DFT results

Compound  Space group  Case  lab value  Method  Hole mobility at 300 K (along the stress) [cm²/(V s)]
wurtzite BP  -  under uniaxial strain of +1% in the [0001] direction  unstrained BP (F-43m): hole mobility 500 cm²/(V s) (300 K, drift mobility, purest material)  PBEsol on HSE06 bands + SOC  1590
InSc2N3  I4/mmm, tetragonal  -  -  PBEsol on HSE06 bands + SOC  2.332